Simulation summary

ordered Hf0.5Zr0.5O2 (No. 7), complex of La replacing Hf and Ta replacing Hf, polar orthorhombic phase, Hf and Zr in alternate (001) planes, charge +1, spin 1/2, about C1 symmetry, nucleus: Zr with 7 O at 2.01 to 2.33 Å, 2.1 Å from the atom with the most spin | hybrid DFT (HSE06) (remark: a lower, rearranged state exists; the isotropic part is numerically unsure by about 3 MHz; the isotropic part lacks core polarization) | isotropic ⁹¹Zr hyperfine coupling a 15.0 MHz
monoclinic ZrO2, complex of Nb replacing Zr and an O vacancy, charge -1, spin 1, on the O site with 4 Zr at a mean 2.21 Å, about C1 symmetry, nucleus: Zr with 6 O at 2.08 to 2.20 Å, 3.31 Å from the atom with the most spin | PBEsol on HSE06 geometries (remark: hardly checked against measurements for such a metal; the isotropic part is numerically unsure by about 3 MHz; the isotropic part lacks core polarization) | isotropic ⁹¹Zr hyperfine coupling a 9.38 MHz